Simulation summary

LDA gives InTa₃B₂ (space group P6₃/mmc) a density of states within about 0.4 eV of the Fermi level of 0.296 states/eV per atom. SG4 gives Bi replacing Ta (Bi_Ta) in MoNbTa₂Se₈ (space group P6̄m2) (25% Bi) a density of states within about 0.4 eV of the Fermi level of 0.527 states/eV per atom. HSE06 gives neutral Al on the Sc site (Al_Sc) in AlZn₃Sc₂ (space group P6₃/mmc) (36-atom cell) a density of states within about 0.4 eV of the Fermi level of 0.527 states/eV per atom. vdW-DF2 gives ZrRu₂PbO₆ (space group R3) a density of states within about 0.4 eV of the Fermi level of 0.575 states/eV per atom, a spin polarisation near the Fermi level of -43.55 % and a largest spin moment on one atom of 0.744 μB. PBEsol gives Si replacing In (Si_In) (site 2 of 4) in AlGaIn₄Sb₆ (space group C2) (1 in 12) a density of states within about 0.4 eV of the Fermi level of 0.409 states/eV per atom. AM05 gives Al₄AgPd₃Y₂ (space group P4̄m2) a density of states within about 0.4 eV of the Fermi level of 0.611 states/eV per atom. PBEsol predicts that a neutral In-on-Er antisite in ErPd2In (space group Fm-3m) (32-atom cell) (remark: doubtful) has a density of states within about 0.4 eV of the Fermi level of 1.479 states/eV per atom. r2SCAN+rVV10 gives Rh replacing Pt (Rh_Pt) (site 1 of 2) in Pt₃VS₈ (space group P3̄m1) (1 in 9) a density of states within about 0.4 eV of the Fermi level of 0.337 states/eV per atom, a spin polarisation near the Fermi level of 52.61 %, a net spin moment of the cell of 3.376 μB and a largest spin moment on one atom of 1.374 μB. PBEsol predicts that a neutral vacant Sc site (Va_Sc) (next to 8 Pd and 6 Sc) in ZnPd₃Sc₄ (space group P4/mmm) (32-atom cell) has a density of states within about 0.4 eV of the Fermi level of 0.703 states/eV per atom. mBEEF gives Pt₂Ti₂SSe₇ (space group P3m1) a density of states within about 0.4 eV of the Fermi level of 0.300 states/eV per atom. HISS predicts that SnIr₂U₂ (space group P4/mbm) has a density of states within about 0.4 eV of the Fermi level of 0.437 states/eV per atom, a spin polarisation near the Fermi level of 11.17 % and a largest spin moment on one atom of 1.934 μB. SOGGA gives NbTaHfTe₆ (space group Cm) a density of states within about 0.4 eV of the Fermi level of 0.553 states/eV per atom. HSE06 predicts that a neutral vacant Au site (Va_Au) (site 2 of 3) in Sn₃AlAu₄Sr₂ (space group P4̄m2) (30-atom cell) has a density of states within about 0.4 eV of the Fermi level of 0.373 states/eV per atom. HSE12s gives Ni₂Pd₈Fe (space group C2/m) (remark: doubtful: the cells may be in different spin or electronic states, so their differences needn't come from the stated change) a density of states within about 0.4 eV of the Fermi level of 0.316 states/eV per atom, a spin polarisation near the Fermi level of -37.32 % and a largest spin moment on one atom of 3.747 μB. r2SCAN gives Au replacing Cu (Au_Cu) in CuPd₂Mg₆ (space group P3̄m1) (1 in 4) a density of states within about 0.4 eV of the Fermi level of 0.313 states/eV per atom. PBEsol gives Al₃PdIr₂Zr₃ (space group P6̄2m) a density of states within about 0.4 eV of the Fermi level of 0.436 states/eV per atom.